SnPt4Pd4 (No. 139)
functional: r2SCAN+rVV10
E_form: -0.3 eV per atom

CoY4Ge8 (No. 25)
functional: r²SCAN
remark: the magnetic order is undecided
max. atomic moment: 0.42 μ_B
magnetic polarization J: 0.00 T
abs(P(EF)): 0.00 %
FM stabilisation energy against the most favourable competing order: -4 meV per magnetic atom